{"formula": "Mo2InAgO8", "sg": "I-4", "case": "10 GPa", "xc": "DFT-PBE", "change in volume [%]": -8.664}